Zr2Fe3Rh in P63/mmc, hexagonal; PBEsol (remark: doubtful); lattice constant a 4.860 Å; lattice constant c 8.356 Å